Calculated properties

compound; symmetry; theory; calculated band gap [eV]
CsInBrF2; #44; r²SCAN; 3.34